[DFT-PBEsol] YLuO2F2 (R3m, rhombohedral): formation energy = -3.89 eV/atom
[rSCAN] Sn4Ag2HfCa (P4/mmm, tetragonal) (remark: doubtful): density of states within about 0.2 eV of the Fermi level = 0.387 states/eV per atom
[DFT-r2SCAN] Hg2Hf (Fd-3m, cubic): volume = 21.4 Å³/atom
[MACE-MPA-0 (machine-learned potential)] TaTiN2O (Fmmm, orthorhombic): lowest optical phonon at the zone centre (negative if imaginary) = -319.5 cm⁻¹